First-principles data

* Ni6RhW(100) (I4/mmm), 7.3 Å slab: DFT-LDA electronic density of states near the Fermi level (within about 0.2 eV) 1.184 states/eV per atom, spin polarization near the Fermi level -1.07 %, maximum local spin moment 0.009 μB
* Pd2PtLa2(100) (Immm), 12.4 Å slab: HSE06 hybrid DFT (remark: doubtful) electronic density of states near the Fermi level (within about 0.2 eV) 0.439 states/eV per atom
* InAuSb(110) (F-43m), 11.8 Å slab: HSE06 hybrid DFT electronic density of states near the Fermi level (within about 0.2 eV) 0.427 states/eV per atom
* IrSc2O6(001) (P42/mnm), 14.0 Å slab: HSE06 hybrid DFT electronic density of states near the Fermi level (within about 0.2 eV) 0.284 states/eV per atom
* RhPt2 (I41/amd), (001) surface, 17.4 Å film: r2SCAN meta-GGA electronic density of states near the Fermi level (within about 0.2 eV) 1.729 states/eV per atom
* InAu5(110) (P2/m), 11.4 Å slab: r²SCAN+D3(BJ)+SOC (remark: doubtful: the cells may differ in a second way, such as a distortion that only some of them made, so their differences needn't come from the stated change) electronic density of states near the Fermi level (within about 0.2 eV) 0.273 states/eV per atom
* Cu2Ag2Co3(100) (I4mm), 5.3 Å slab: DFT (PBEsol) electronic density of states near the Fermi level (within about 0.2 eV) 0.907 states/eV per atom, spin polarization near the Fermi level -63.49 %, maximum local spin moment 1.898 μB
* YCaSeS(11-20) (R3m), 9.9 Å slab: r2SCAN meta-GGA electronic density of states near the Fermi level (within about 0.2 eV) 0.524 states/eV per atom